Calculated properties

Formula  Space group  Case  Theory  Remark  log10 D of Si (D in cm²/s, net transport, not tracer) at 100 °C, perpendicular to the c axis  log10 D of Si (D in cm²/s, net transport, not tracer) at 300 °C, perpendicular to the c axis  log10 D of Si (D in cm²/s, net transport, not tracer) at 400 °C, perpendicular to the c axis
Pd2Si  P-62m  0.2 at.% excess Si  RPBE + transition-state theory with r2SCAN vibrations  the same calculation in r2SCAN missed its lab check on diffusion in compounds; the vibrations may not be converged with the k-points; a lower path may exist; the crystal distorts easily, so it may depend on the cell; may be far off, as the crystal is nearly unstable  -30.4  -20.3  -17.6